Computed values

non-crystalline SiO2 carrying 4.1 Si-CH3 moieties per nm², etch step (*O)3Si(CH3) + HF(g) + HF(g) → (*O)3SiF + CH4(g) + HF(g) (HF replacing CH3, with a second HF as the proton's relay), reacting Si initially has nearest neighbors O at 1.62, 1.64 and 1.67 Å and C at 1.85 Å and loses its bond to the one at 1.85 Å, 1.45 nm² cell; r2SCAN+rVV10 (remark: not checked against measurements; one patch of a glass that a learned potential made; one site of one small amorphous model); co-adsorption energy of both molecules before reaction (negative if bound): -0.94 eV